{"compound": "monoclinic HfO2", "space_group": "P21/c", "system": "tin at the hafnium position, net spin moment: 1 μB for charge +1, 0 μB for charge 0", "method": "HISS + one-dimensional multiphonon theory with HSE06 coupling", "remark": "the host also self-traps holes; near or past the s-wave limit, so it only shows fast capture; such values missed their lab check badly, and real capture can be far faster", "direct non-radiative multiphonon capture cross-section for holes at 300 K, defect initially in charge state 0 [cm²]": 8e-15}
{"compound": "diamond cubic Si", "system": "indium–vacancy pair, net spin moment: 0 μB for charge +1, 1 μB for charge 0", "method": "HISS + one-dimensional multiphonon theory with HSE06 coupling", "remark": "it has rearranged away from the named sites; other routes probably dominate; such values missed their lab check badly, and real capture can be far faster", "direct non-radiative multiphonon capture cross-section for holes at 300 K, defect initially in charge state 0 [cm²]": 5.8e-23}
{"compound": "ZnGaInO4", "space_group": "P2/m", "system": "chromium at the gallium position, ordered cations, spin moment of 2 μB in the +1 charge state and 3 μB in the 0 charge state", "method": "DD-r2SCAN + one-dimensional multiphonon theory with HSE06 coupling", "remark": "such values missed their lab check badly, and real capture can be far faster", "direct non-radiative multiphonon capture cross-section for holes at 300 K, defect initially in charge state 0 [cm²]": 4.8e-17}
{"compound": "beta-Si3N4", "space_group": "P63/m", "system": "vacancy of N next to a vacancy of Si, on the N site with 3 Si neighbours at a mean 1.73 Å, net spin 0 μB at charge -1 and 1 μB at charge -2, in a metastable form at charge -1", "method": "DD-r2SCAN + one-dimensional multiphonon theory with HSE06 coupling", "remark": "a lower electronic state was found; one charge is never the lowest (negative U); near or past the s-wave limit, so it only shows fast capture; such values missed their lab check badly, and real capture can be far faster", "direct non-radiative multiphonon capture cross-section for holes at 300 K, defect initially in charge state -2 [cm²]": 3.6e-14}